* monoclinic ScTiPt2 in P21/m: r2SCAN ΔHf -1.14 eV atom⁻¹